First-principles data

At the PET-OMat-S (machine-learned potential) level, V4GaGe (space group P4/mmm) shows a formation energy from the elements of -0.25 eV per atom. According to LDA, the neutral point defect He_i in LaCoPoO6 (space group P312) (27-atom cell, from the pure elements) (remark: doubtful: it includes the strain energy of another functional's geometry) has a formation energy of 0.44 eV. At the HSE06 level, the (10-10) surface of Sc3Pd2Zn3 (space group P-62m) (11.9 Å film) shows a calculated E_gap of 0.00 eV. At the r2SCAN+D3(BJ)+SOC level, the (110) Hf2CuGa surface (space group Fm-3m) (9.2 Å film) shows a surface formation energy of 2.15 J/m2. At the r2SCAN+D3(BJ)-ATM level, the neutral point defect As_Ge in AgGeAsO5 (space group C2/c) (32-atom cell, from the pure elements) (remark: doubtful: it includes the strain energy of another functional's geometry) shows a formation energy of 2.93 eV. At the HSE06 level, Ca2CdPSb (space group Cmc21) shows a median energy of optical transitions of 3.846 eV. At the HSE06 level, Sc15Mo3N16F2 (space group P1) (far pair) shows an electronic density of states near the Fermi level (within about 0.4 eV) of 0.236 states/eV per atom. According to EAM (force field), Co5Cu3Al2 (space group Pm) has an arithmetic mean of the Voigt and Reuss shear moduli of 41.29 GPa, a VRH Young's modulus of 109.3 GPa, a maximum phonon frequency at Γ (simulation cell) of 391.5 cm^-1, a mixing energy relative to Cu4Al and Co4Al in the R-3m structure of 20.34 meV/atom, a polycrystalline Poisson's ratio ν (Hill average) of 0.323 and a polycrystalline P-wave velocity of 4.649 km/s. At the r²SCAN level, Al3InPSb3 (space group Pm) (remark: doubtful: the gap is so narrow that the bands may be inverted) shows an average electron effective mass of 0.12 m_0. According to HSE06, the neutral point defect V_Zn (site 1 of 5) in MgZn5SSe5 (space group Pm) (24-atom cell) (remark: doubtful: the moment doesn't fit the electron count, so bands are partly filled on this k-mesh) has a calculated largest energy gap near the Fermi level of 2.166 eV, a calculated electronic gap between occupied and empty levels of 0.000 eV, a M_tot per cell of 1.75 μ_B and a maximum spin magnetic moment on a single atom of 0.324 μ_B. According to vdW-DF3-opt1, Ti2SiO6 (space group Cc) has a calculated E_gap of 3.72 eV. According to r2SCAN+SOC, the neutral point defect Vac_B (site 1 of 3) in VW3Cr2B4 (space group C2) (30-atom cell) has an electronic density of states near the Fermi level (within about 0.4 eV) of 0.474 states/eV per atom. At the HSE06 level, Mg3HgTeSe3 (space group R3m) shows a volumetric mass density of 4.620 g/cm3, a mean NN distance of 2.624 angstrom, a unit cell dimension a of 8.668 angstrom, a lattice parameter c of 10.57 angstrom, a mean nearest-neighbour (NN) distance of tellurium for a coordination number of 4 of 2.755 angstrom and a mean nearest-neighbour (NN) distance of selenium for a coordination number of 4 of 2.619 angstrom. At the r2SCAN+D3(BJ) level, Sr2B2S5 (space group P1) shows a calculated largest energy gap near the Fermi level of 2.983 eV and a calculated electronic gap between occupied and empty levels of 2.983 eV. At the mBEEF level, RbKCl2F12 (space group R-3) shows a m_h* (harmonic average over directions) of 6.038 m_0. According to r²SCAN, the (010) Ba2Al surface (space group C2/m) (9.1 Å film) has an electronic density of states near the Fermi level (within about 0.2 eV) of 1.158 states/eV per atom. According to HSE06, the neutral point defect Sb_In in In2GaAl3Sb6 (space group P-4m2) (24-atom cell, from the pure elements) (remark: doubtful: it includes the strain energy of another functional's geometry) has a formation energy of 1.88 eV. According to HSE06, the neutral point defect Zr_Cu in MgZr4Cu (space group P4/mmm) (24-atom cell, from the pure elements) (remark: doubtful: it includes the strain energy of another functional's geometry) has a formation energy of 2.04 eV. According to r²SCAN, the (100) GdFeO3-type bismuth manganite surface (8.4 Å film) has a CBM depth below vacuum of 4.76 eV. According to GGA-PBEsol, the (11-20) HfTaB4 surface (space group P6/mmm) (7.8 Å film) has a vacuum work function of 4.93 eV. According to r²SCAN, the (110) Ta3MnRu2 surface (space group P4/mmm) (6.4 Å film) has a surface formation energy of 2.69 J/m2. According to GGA-PBEsol, a neutral Co-on-Al antisite (next to 6 Al, 3 Co and 3 Cu) in IrCoCu2Al6 (space group P3m1) (40-atom cell, from the pure elements) has a formation energy of 1.79 eV. According to MGGAC, the (10-11) PtAg2 surface (space group P-3m1) (11.4 Å film) has a vacuum work function of 4.54 eV. According to SevenNet-0 (machine-learned potential), the (100) Rb3NiO2 surface (space group P42/mnm) (9.3 Å film) has a surface formation energy of 0.19 J/m2.